DFT results

Q: What does r²SCAN ΔSCF on r²SCAN+rVV10 geometries give for a Si atom (in Cl5Si2; bonded to 2 Cl and Si, and to O of the surface) of the adsorbed product of the step O-H* + Si2Cl6 → O-Si(SiCl3)Cl2* + HCl (SiCl3 = trichlorosilyl) on Si₀.₅Ge₀.₅(100) with all dimers as OH–Si–Ge–H, alternating in orientation along the row (adsorbate coverage of 0.82 per nm²) (remark: its lab check passed, but had no case like this; one random arrangement of the alloy; the product may have lower forms)?
A: The E_B(Si 2p3/2) (adsorbate-free surface E_vac = 0, calibrated to one experimental line) is 107.33 eV, the XPS chemical shift of Si 2p3/2 from the substrate component is 3.69 eV, the ΔBE_initial(Si 2p3/2) vs. substrate peak is 2.18 eV and the final-state component of the Si 2p3/2 CLS (referenced to the substrate line) is 1.51 eV.

Q: What does HSE06 ΔSCF on r²SCAN+rVV10 geometries give for a surface Si atom (bonded to N and 2 Si, and to F of the adsorbate; 1.7 Å below the adsorbate-free surface's top heavy atom) beside reacted SF6 (split into F4S (with no bond to the surface) and 2 × F (on Si)) on Si(100)-(2×1), with one NH2 and one H on each dimer, and every NH2 on the same side of the row (coverage 0.85 per nm²) (remark: its lab check passed, but had no case like this; other products may be lower)?
A: The E_B(Si 2p3/2) (adsorbate-free surface E_vac = 0, calibrated to one experimental line) is 105.11 eV and the XPS chemical shift of Si 2p3/2 from the substrate component is 1.75 eV.